Computed values

compound  theory  result
TaC(100)/LiPb(11-20), lattice match 2  r2SCAN+rVV10  work per unit area to separate the interface into two free surfaces 1.12 J m-2; shortest nearest-neighbour distance across the interface 2.21 angstrom; contact potential difference Φ(TaC) − Φ(LiPb) -0.205 eV
monolayer WSSe stacked on monolayer antimonene  HSE06 with r2SCAN's spin-orbit shift  calculated bandgap of antimonene 1.47 eV; calculated bandgap of WSSe 1.90 eV